1. zinc-blende InAs in F-43m, Te on As's site, charge +1: DFT-HSE06 shortest Te–In distance around Te (×4) 2.88 angstrom, Te–In bond-stretching stiffness for each of the 4 In atoms closest to Te 3.3 eV/Å²